Sc$_3$Cu$_2$Au in P$\bar{3}$m1 by DFT (r2SCAN) → reflectance (450 nm) 29 %, reflectance (550 nm) 31 %, reflectance (633 nm) 49 %, reflectance (650 nm) 51 %
AlV$_3$O$_9$ in C2/c by DFT (r2SCAN) → electrons per atom (filled shells, Al 3p) 0.6, band centre from the valence band top (filled shells, Al 3p) -4.01 eV, electrons per atom (filled shells, V 3d) 2.9, band centre from the valence band top (filled shells, V 3d) -3.36 eV, electrons per atom (filled shells, O 2p) 4.8, band centre from the valence band top (filled shells, O 2p) -2.32 eV
Cs$_4$PtS in P4/mmm by r2SCAN shifted to the HSE06 gap + spin-orbit coupling → refractive index at long wavelengths 2.10, electronic permittivity 4.39, refractive index at 589 nm 2.31, birefringence at long wavelengths 0.009, birefringence at 589 nm 0.018, onset of direct absorption at 1 per μm 2.00 eV
ScTi$_5$Ga$_3$ in P6$_3$/mcm by DFT (r2SCAN) → mean Bader basin volume (Sc) 11.8 Å³, mean Bader basin volume (Ti) 13.4 Å³, mean Bader basin volume (Ga) 24.0 Å³